[DFT-r2SCAN] YRh3As2 (C2/m): heat of formation = -0.94 eV/atom
[r2SCAN+rVV10] monoclinic Ag₃Cl₆I₂Np (#12): heat of formation = -1.14 eV/atom